Simulation summary

* monoclinic Ta3NbN4O4 [No. 8]: MACE-MPA-0 (machine-learned potential) transverse elastic wave velocity in the polycrystal 2.918 km s⁻¹, elastic Debye temperature θD 406.3 K
* trigonal CdHg2STe2(11-20) [No. 156], 9.1 Å slab: PBE average nearest-neighbor distance 2.677 Å, z_max − z_min of the slab's atomic positions 7.671 Å, minimum nearest-neighbour distance 2.523 Å
* RbF [Fm-3m], (001) surface, 16.4 Å film: LDA CBM depth below vacuum 0.89 eV
* Cd2AlIn3O8 [R-3m]: MACE-MPA-0 (machine-learned potential) formation energy -1.82 eV atom⁻¹
* HfZrTiN3 [I4mm], neutral N vacancy (next to 4 Hf, 1 Ti and 1 Zr), 30-atom cell: PBE avg. 1NN radial relaxation around the defect (+ outward, − inward) 0.045 Å, maximum atomic displacement in the host lattice 0.055 Å
* rhombohedral Zr4C3N [No. 166], oxygen on the nitrogen site (O_N), 1/4 substitution: PBE unit-cell parameter a 3.317 Å, c lattice constant 32.40 Å, doped-site bond distance d_avg, averaged over the 6 nearest neighbours 2.402 Å, lattice volume change on a per-atom basis 0.153 %
* ordered GaSe0.5S0.5, neutral selenium vacancy (V_Se) in a sheet, 36-atom simulation cell, with respect to the elemental phases: PET-OMat-S+D3(BJ) (machine-learned potential) formation energy 2.30 eV
* monoclinic W3MoSe3Te5 [No. 6], arsenic on the selenium site (As_Se) (site 1 of 3), 1/6 substitution: optB88-vdW density of states within about 0.4 eV of the Fermi energy 0.319 states/eV per atom